| Crystal | Symmetry | Case | Method | Remark | Result |
|---|---|---|---|---|---|
| aqueous Si-C bond breaking with water as the reactant (Si(OH)3-CH2CH2SiH3 cluster for SiC or SiCO) | - | 3 additional explicit water molecules, pure water, direct pathway without an adduct | ωB97M-V/SMD//B3LYP-D4 | this method missed its lab check | ΔG of the reactant complex vs. separated reactants (25 °C) 15.7 kJ/mol; Gibbs energy of the transition state relative to the separated reactants (Si-O forms, Si-C breaks and 4 H transfers, 25 °C) 200.6 kJ/mol; ΔG_PC relative to isolated reactants (T = 25 °C) -79.3 kJ/mol |
| orthorhombic HfZrO4 | Cmmm | P substituting for Zr (PZr), using elemental reference phases for the atomic chemical potentials | r2SCAN with HSE06 band edges | not checked against measurements | formation energy for E_F in the middle of the band gap 6.60 eV; defect charge state q (E_F at midgap) 1 e |
| 1T-HfS2 | - | Sb substituting for Hf (SbHf) | r2SCAN+rVV10 | this charge state isn't settled | distance between Sb and its nearest neighbor S in the +1 charge state 2.52 Å; displacement of Sb from the lattice site in charge state +1 0.01 Å; distance between Sb and its nearest neighbor S in the -1 charge state 2.62 Å; displacement of Sb from the lattice site in charge state -1 0.01 Å |
| the gas-phase dissociative ionization e⁻ + MnH(CO)2 → Mn(CO)2 + H⁺ + 2 e⁻ | - | - | r2SCAN-D4//ωB97X-D3(BJ) | not checked against measurements; a ground state's spin is unsure | thermodynamic energy threshold E_thr at 0 K 15.55 eV |
| the reaction MeCpH* → (MeCp)* + H* on Rh(111) | - | MeCpH: 1-methylcyclopentadiene | rev-vdW-DF2 | - | transition-state C–H bond length for the bond being broken 1.48 Å; absolute value of the transition-state imaginary frequency, frozen slab 853 1/cm; transition-state net Bader charge of the adsorbate -0.07 e; zero-point energy contribution to the forward activation barrier -0.12 eV |
| cubic Cu | Fm-3m | random substitution of copper by silicon, 2.9 for every 100 atomic sites of the perfect crystal | r2SCAN on PBEsol geometries | - | approximate Cu share of the projected DOS at the Fermi level 98 %; approximate Si share of the projected DOS at the Fermi level 2 % |
| gas-phase dissociative electron attachment e⁻ + SiMe2(nBu) → SiMe(nBu)⁻ + CH3 | - | - | CCSD(T)//ωB97X-D3(BJ) | not checked against measurements | thermodynamic energy threshold E_thr at 0 K 2.15 eV |
| gas-phase dissociative ionization e⁻ + HtBu-amd → (CH3)3CNHC(CH2)NC(CH3)3⁺ (rearranged) + H + 2 e⁻ | - | parent molecule: N,N'-di-tert-butylacetamidine | B2GP-PLYP-D3(BJ)//ωB97X-D3(BJ) | this method's mean absolute error is over its lab check's limit | thermodynamic energy threshold E_thr at 0 K 9.79 eV |
| Ru(0001)-p(2×2)-O (θ = 1/4, hcp sites) | - | C atom (in C4H12N2Si; bonded to 3 H and N; C-N 1.48 Å; one of 2 alike) of reacted SiH2(NMe2)2 (split into C4H12N2Si (on O and Ru) and 2 × H (on Ru)), at a coverage of 0.99/nm² | PBEsol ΔSCF on r2SCAN+rVV10 geometries | not checked against measurements; other products may be lower | core-level C 1s binding-energy shift (relative to C bonded to 3 H and N in gaseous SiH2(NMe2)2, after adding the adsorbate-free surface's work function) -0.86 eV |
| SiH(NMe2)3 adsorbed on Si(110), with one H on each top Si atom | - | undissociated, 0.80 molecules/nm² | HSE06-D3//r2SCAN+rVV10 | not checked against measurements | adsorbate binding energy E_b (more negative = stronger binding) -0.64 eV |
| bare Ir(111) following iodine adsorption, 1.3 × 10¹⁴ cm⁻² I added | - | removal of one surface atom as Ir(g), periodic surface cell, 0.76 nm² in area | rev-vdW-DF2//r2SCAN+rVV10 | not checked against measurements; an upper bound | lowest removal energy found among the sites, with any ligands supplied by the surface 9.10 eV |
| substitutional Re on the W site in freestanding 2H-WTe2 monolayer | - | - | HSE06 | - | highest accessible stable charge state q 1 e; most negative thermodynamically stable charge -1 e |